Computed values

crystal; space group; case; theory; density of states within about 0.4 eV of the Fermi level [states/eV per atom]
RhPt6Au; P4/mmm; neutral Pt vacancy (next to 8 Pt and 4 Rh), 32-atom cell; r²SCAN; 1.346